Computed values

Task: estimate the r2SCAN+rVV10 result for the Ni (111) (Fm-3m)/RbNdS2 (0001) (R-3m) interface (remark: this method failed a lab check: work of separation).
Answer: work of separation per unit area 0.35 J m⁻²

Task: estimate the r2SCAN+rVV10 result for the ZnAl2Te4 (100) (I-4)/Ba2ZnN2 (001) (I4/mmm) interface.
Answer: work of separation per unit area 0.47 J m⁻², d_min (film–substrate) 3.16 Å and dipole potential step across the interface 3.20 eV

Q: What does r2SCAN+rVV10 give for P63mc Ru7B3(10-10) on Pnma GeSe(100) (remark: this method failed a lab check: work of separation)?
A: The work of separation per unit area is 2.64 J m⁻².

Q: What does r2SCAN+rVV10 give for the NbB2 (10-11) (P6/mmm)/ThOS (001) (P4/nmm) interface (remark: this method failed a lab check: work of separation)?
A: The work of separation per unit area is 0.98 J m⁻².

Task: estimate the r2SCAN+rVV10 result for the CeO2 (110) (Fm-3m)/Si3Ge (112) (P-4m2) [diamond structure (110)] interface.
Answer: work of separation per unit area 2.35 J m⁻², d_min (film–substrate) 1.66 Å and dipole potential step across the interface -1.54 eV

Q: What does r2SCAN+rVV10 give for the InGaP2 (112) (P-4m2) [zincblende (110)]/Ga7Te10 (01-12) (R32) interface?
A: The work of separation per unit area is 0.68 J m⁻², the d_min (film–substrate) is 2.30 Å and the dipole potential step across the interface is -0.03 eV.

Q: What does r2SCAN+rVV10 give for the Ti3AlC2 (0001) (P63/mmc)/TiO2 (112) (I41/amd) interface (remark: this method failed a lab check: work of separation)?
A: The work of separation per unit area is 3.00 J m⁻².

Q: What does r2SCAN+rVV10 give for the MgTiO3 (10-14) (R-3)/InP (110) (F-43m) interface?
A: The work of separation per unit area is 0.64 J m⁻², the d_min (film–substrate) is 2.16 Å and the dipole potential step across the interface is -0.42 eV.